{"formula": "Hf2Ir3NiSi4", "sg": "#115", "xc": "r²SCAN", "interband part of Im ε(ω) at a photon energy of 0.5 eV": 57, "interband part of Im ε(ω) at a photon energy of 0.75 eV": 41, "interband part of Im ε(ω) at a photon energy of 1 eV": 24, "interband part of Im ε(ω) at a photon energy of 1.25 eV": 25, "interband part of Im ε(ω) at a photon energy of 1.5 eV": 27, "interband part of Im ε(ω) at a photon energy of 2 eV": 17}
{"formula": "CaPd2SrZn", "sg": "#44", "xc": "r²SCAN", "interband part of Im ε(ω) at a photon energy of 0.5 eV": 35, "interband part of Im ε(ω) at a photon energy of 0.75 eV": 36, "interband part of Im ε(ω) at a photon energy of 1 eV": 27, "interband part of Im ε(ω) at a photon energy of 1.25 eV": 18, "interband part of Im ε(ω) at a photon energy of 1.5 eV": 13, "interband part of Im ε(ω) at a photon energy of 2 eV": 8.7}
{"formula": "FeNi3Pt4", "sg": "#139", "xc": "r²SCAN", "interband part of Im ε(ω) at a photon energy of 0.5 eV": 72, "interband part of Im ε(ω) at a photon energy of 0.75 eV": 59, "interband part of Im ε(ω) at a photon energy of 1 eV": 45, "interband part of Im ε(ω) at a photon energy of 1.25 eV": 37, "interband part of Im ε(ω) at a photon energy of 1.5 eV": 32, "interband part of Im ε(ω) at a photon energy of 2 eV": 27}
{"formula": "ordered Na2Ba0.25Sr0.75", "sg": "#156", "xc": "r²SCAN", "interband part of Im ε(ω) at a photon energy of 0.5 eV": 72, "interband part of Im ε(ω) at a photon energy of 0.75 eV": 28, "interband part of Im ε(ω) at a photon energy of 1 eV": 14, "interband part of Im ε(ω) at a photon energy of 1.25 eV": 7.9, "interband part of Im ε(ω) at a photon energy of 1.5 eV": 5.0, "interband part of Im ε(ω) at a photon energy of 2 eV": 2.3}
{"formula": "Au2La3Pd", "sg": "#65", "xc": "r²SCAN", "interband part of Im ε(ω) at a photon energy of 3 eV": 6.9, "interband part of Im ε(ω) at a photon energy of 5 eV": 12}
{"formula": "Ga9Ho3Pt2", "sg": "#71", "xc": "r²SCAN", "interband part of Im ε(ω) at a photon energy of 3 eV": 18, "interband part of Im ε(ω) at a photon energy of 5 eV": 9.3}
{"formula": "ordered Mg0.5Zn0.5Ag", "sg": "#123", "xc": "r²SCAN", "interband part of Im ε(ω) at a photon energy of 3 eV": 7.8, "interband part of Im ε(ω) at a photon energy of 5 eV": 2.7}
{"formula": "Ag6Mg8Zn", "sg": "#148", "xc": "r²SCAN", "interband part of Im ε(ω) at a photon energy of 0.5 eV": 69, "interband part of Im ε(ω) at a photon energy of 0.75 eV": 25, "interband part of Im ε(ω) at a photon energy of 1 eV": 14, "interband part of Im ε(ω) at a photon energy of 1.25 eV": 20, "interband part of Im ε(ω) at a photon energy of 1.5 eV": 15, "interband part of Im ε(ω) at a photon energy of 2 eV": 9.8}
{"formula": "AlCuGa", "sg": "#216", "xc": "r²SCAN", "interband part of Im ε(ω) at a photon energy of 0.5 eV": 46, "interband part of Im ε(ω) at a photon energy of 0.75 eV": 14, "interband part of Im ε(ω) at a photon energy of 1 eV": 5.0, "interband part of Im ε(ω) at a photon energy of 1.25 eV": 3.7, "interband part of Im ε(ω) at a photon energy of 1.5 eV": 5.4, "interband part of Im ε(ω) at a photon energy of 2 eV": 8.4}
{"formula": "Rh2YZn", "sg": "#225", "xc": "r²SCAN", "interband part of Im ε(ω) at a photon energy of 3 eV": 11, "interband part of Im ε(ω) at a photon energy of 5 eV": 6.1}
{"formula": "ScHfB4", "sg": "P6/mmm", "xc": "r²SCAN", "interband part of Im ε(ω) at a photon energy of 0.5 eV": 14, "interband part of Im ε(ω) at a photon energy of 0.75 eV": 20, "interband part of Im ε(ω) at a photon energy of 1 eV": 5.7, "interband part of Im ε(ω) at a photon energy of 1.25 eV": 2.9, "interband part of Im ε(ω) at a photon energy of 1.5 eV": 3.5, "interband part of Im ε(ω) at a photon energy of 2 eV": 9.4}
{"formula": "Ca2La4Sb3N2", "sg": "I4/mmm", "xc": "r²SCAN+rVV10", "interband part of Im ε(ω) at a photon energy of 0.5 eV": 5.5, "interband part of Im ε(ω) at a photon energy of 0.75 eV": 1.1, "interband part of Im ε(ω) at a photon energy of 1 eV": 0.35, "interband part of Im ε(ω) at a photon energy of 1.25 eV": 4.0, "interband part of Im ε(ω) at a photon energy of 1.5 eV": 5.7, "interband part of Im ε(ω) at a photon energy of 2 eV": 5.2}
{"formula": "AlBa3GaGe2", "sg": "#44", "xc": "r²SCAN", "interband part of Im ε(ω) at a photon energy of 3 eV": 13, "interband part of Im ε(ω) at a photon energy of 5 eV": 6.1}
{"formula": "K2STeTl", "sg": "#11", "xc": "r²SCAN+rVV10", "interband part of Im ε(ω) at a photon energy of 3 eV": 3.9, "interband part of Im ε(ω) at a photon energy of 5 eV": 6.7}
{"formula": "Au5Cu4Ni", "sg": "#123", "xc": "r²SCAN", "interband part of Im ε(ω) at a photon energy of 3 eV": 7.6, "interband part of Im ε(ω) at a photon energy of 5 eV": 4.8}
{"formula": "AlCuNiZn", "sg": "#99", "xc": "r²SCAN", "interband part of Im ε(ω) at a photon energy of 3 eV": 12, "interband part of Im ε(ω) at a photon energy of 5 eV": 8.9}
{"formula": "Ag2Au3Pt2", "sg": "#12", "xc": "r²SCAN", "interband part of Im ε(ω) at a photon energy of 3 eV": 10, "interband part of Im ε(ω) at a photon energy of 5 eV": 5.2}
{"formula": "BaSrAu3", "sg": "Cmcm", "xc": "r²SCAN", "interband part of Im ε(ω) at a photon energy of 0.5 eV": 44, "interband part of Im ε(ω) at a photon energy of 0.75 eV": 23, "interband part of Im ε(ω) at a photon energy of 1 eV": 13, "interband part of Im ε(ω) at a photon energy of 1.25 eV": 14, "interband part of Im ε(ω) at a photon energy of 1.5 eV": 17, "interband part of Im ε(ω) at a photon energy of 2 eV": 10}
{"formula": "PdTi4S8", "sg": "R-3m", "xc": "r²SCAN", "interband part of Im ε(ω) at a photon energy of 3 eV": 7.6, "interband part of Im ε(ω) at a photon energy of 5 eV": 7.8}
{"formula": "Ga2IrSn", "sg": "#63", "xc": "r²SCAN", "interband part of Im ε(ω) at a photon energy of 3 eV": 17, "interband part of Im ε(ω) at a photon energy of 5 eV": 13}
{"formula": "S4Sr3Y", "sg": "#65", "xc": "r²SCAN+rVV10", "interband part of Im ε(ω) at a photon energy of 3 eV": 0.15, "interband part of Im ε(ω) at a photon energy of 5 eV": 3.8}
{"formula": "LaYGeSe", "sg": "R3m", "xc": "r²SCAN+rVV10", "interband part of Im ε(ω) at a photon energy of 0.5 eV": 15, "interband part of Im ε(ω) at a photon energy of 0.75 eV": 15, "interband part of Im ε(ω) at a photon energy of 1 eV": 13, "interband part of Im ε(ω) at a photon energy of 1.25 eV": 12, "interband part of Im ε(ω) at a photon energy of 1.5 eV": 12, "interband part of Im ε(ω) at a photon energy of 2 eV": 8.2}
{"formula": "Ir2SrTaTi", "sg": "#119", "xc": "r²SCAN", "interband part of Im ε(ω) at a photon energy of 0.5 eV": 61, "interband part of Im ε(ω) at a photon energy of 0.75 eV": 39, "interband part of Im ε(ω) at a photon energy of 1 eV": 17, "interband part of Im ε(ω) at a photon energy of 1.25 eV": 13, "interband part of Im ε(ω) at a photon energy of 1.5 eV": 15, "interband part of Im ε(ω) at a photon energy of 2 eV": 15}
{"formula": "Au2YZn4", "sg": "#136", "xc": "r²SCAN", "interband part of Im ε(ω) at a photon energy of 3 eV": 13, "interband part of Im ε(ω) at a photon energy of 5 eV": 4.8}